{"formula": "ZnSnAsSb (010) surface", "sg": "Cc", "case": "12.9 Å thick layer", "xc": "PET-OMAD-S (machine-learned potential)", "surface energy σ [J/m2]": 0.5}
{"formula": "Cu3Au-type PuPd3 (111) surface", "case": "4.7 Å thick layer", "xc": "r2SCAN", "surface energy σ [J/m2]": 1.6}
{"formula": "IrIn", "sg": "C2/m", "case": "(100) surface, 12.0 Å film", "xc": "LDA", "remark": "doubtful: it includes the strain energy of another functional's geometry", "surface energy σ [J/m2]": 2.0}
{"formula": "SrLaPt2P2", "sg": "P-3m1", "case": "(11-20) surface, 8.3 Å film", "xc": "MACE-MPA-0 (machine-learned potential)", "surface energy σ [J/m2]": 1.1}
{"formula": "MgGdAg (10-10) surface", "sg": "P-62m", "case": "13.2 Å thick layer", "xc": "HSE06", "remark": "not the ground state; doubtful: it includes the strain energy of another functional's geometry", "surface energy σ [J/m2]": 1.1}
{"formula": "Au2AgZn", "sg": "R-3m", "case": "(11-20) surface, 8.6 Å film", "xc": "SevenNet-l3i5 (machine-learned potential)", "surface energy σ [J/m2]": 0.9}
{"formula": "SrAuP (001) surface", "sg": "P213", "case": "13.1 Å thick layer", "xc": "HSE06", "surface energy σ [J/m2]": 0.8}
{"formula": "FeCoPtNi (11-20) surface", "sg": "R3m", "case": "5.2 Å thick layer", "xc": "HSE06", "remark": "doubtful: it includes the strain energy of another functional's geometry", "surface energy σ [J/m2]": 1.9}
{"formula": "YNbO4 (010) surface", "sg": "P2/c", "case": "5.4 Å thick layer", "xc": "r2SCAN", "remark": "doubtful: it includes the strain energy of another functional's geometry", "surface energy σ [J/m2]": 1.5}
{"formula": "Y3Sc2AlN6 (010) surface", "sg": "C2/m", "case": "9.8 Å thick layer", "xc": "HISS", "remark": "doubtful: it includes the strain energy of another functional's geometry", "surface energy σ [J/m2]": 2.4}
{"formula": "ScPdAg", "sg": "Cmcm", "case": "(010) surface, 13.7 Å film", "xc": "LDA", "remark": "doubtful: it includes the strain energy of another functional's geometry", "surface energy σ [J/m2]": 1.9}
{"formula": "RuBiSb (100) surface", "sg": "P21/c", "case": "11.4 Å thick layer", "xc": "PBEsol", "surface energy σ [J/m2]": 1.0}
{"formula": "Hf2ZrNbN4", "sg": "I-4m2", "case": "(100) surface, 6.7 Å film", "xc": "PET-OMAD-S (machine-learned potential)", "surface energy σ [J/m2]": 1.3}
{"formula": "TiAuAl", "sg": "P-6m2", "case": "(11-20) surface, 4.3 Å film", "xc": "r2SCAN", "surface energy σ [J/m2]": 1.7}
{"formula": "Np2Se5 (001) surface", "sg": "P42/nmc", "case": "5.2 Å thick layer", "xc": "PBEsol", "surface energy σ [J/m2]": 0.5}
{"formula": "MgLaCu2Ga2 (10-10) surface", "sg": "P-3m1", "case": "11.0 Å thick layer", "xc": "BLYP", "remark": "doubtful: it includes the strain energy of another functional's geometry", "surface energy σ [J/m2]": 1.1}
{"formula": "Mg2CuAl (0001) surface", "sg": "P63/mmc", "case": "12.6 Å thick layer", "xc": "vdW-DF", "remark": "doubtful: it includes the strain energy of another functional's geometry", "surface energy σ [J/m2]": 0.8}
{"formula": "Sc4Pt2CuZn", "sg": "R-3m", "case": "(11-20) surface, 9.2 Å film", "xc": "PBEsol", "surface energy σ [J/m2]": 1.4}
{"formula": "InAl4P3Sb2 (11-20) surface", "sg": "R3m", "case": "8.2 Å thick layer", "xc": "PET-OMAD-S (machine-learned potential)", "surface energy σ [J/m2]": 0.6}
{"formula": "MgCdSe2 (11-20) surface", "sg": "R-3m", "case": "5.9 Å thick layer", "xc": "LDA", "remark": "doubtful: it includes the strain energy of another functional's geometry", "surface energy σ [J/m2]": 0.9}
{"formula": "TiV2Mo", "sg": "Fm-3m", "case": "(110) surface, 4.3 Å film", "xc": "r2SCAN", "surface energy σ [J/m2]": 2.4}
{"formula": "CsBr2", "sg": "I4/mmm", "case": "(110) surface, 6.9 Å film", "xc": "HSE06", "surface energy σ [J/m2]": 0.1}
{"formula": "HfCu2", "sg": "P6/mmm", "case": "(11-20) surface, 6.3 Å film", "xc": "r2SCAN+rVV10", "surface energy σ [J/m2]": 2.4}
{"formula": "CaRh2GaGe (100) surface", "sg": "I4mm", "case": "4.2 Å thick layer", "xc": "HSE06", "remark": "doubtful: it includes the strain energy of another functional's geometry", "surface energy σ [J/m2]": 1.5}